Computed values

r2SCAN gives BaZnAl2 in R3m an electron occupation of the 5p subshell per barium atom of 6.0, an occupied Ba 5p band center relative to the Fermi level of -13.85 eV, an electron occupation of the 3d subshell per zinc atom of 9.9, an occupied Zn 3d band center relative to the Fermi level of -7.82 eV, an electron occupation of the 3p subshell per aluminum atom of 2.8 and an occupied Al 3p band center relative to the Fermi level of -2.79 eV.

r2SCAN+rVV10 gives Na2SrThBr8 in P2/m an electron occupation of the 6d subshell per thorium atom of 2.1, an electron occupation of the 5f subshell per thorium atom of 0.6, an occupied Th 5f band center relative to the valence band maximum of -1.59 eV, an electron occupation of the 4p subshell per bromine atom of 5.5 and an occupied Br 4p band center relative to the valence band maximum of -1.58 eV.